Task: estimate the r²SCAN result for MgZr₂Ta (Cmmm, #65).
Answer: computed Eg^SOC 0.00 eV